Within PET-OMAD-S (machine-learned potential), La3RuPb (space group Pm-3m) is found to have a formation energy of -0.39 eV per atom.